First-principles data

1. Ru(0001)-p(2×2)-O (θ = 1/4, hcp sites), Ga atom (in ClGa; bonded to Cl, and to 3 Ru of the surface) of reacted GaCl3 (split into ClGa (on Ru) and 2 × Cl (on Ru)), adsorption density 0.99 nm⁻²: r2SCAN+rVV10 (remark: other products may be lower) bond length Ga-Cl 2.11 Å, shortest bond length Ga-Ru (to the surface) 2.38 Å, longest bond length Ga-Ru (to the surface) 2.75 Å, height above the adsorbate-free surface's top heavy atom 0.9 Å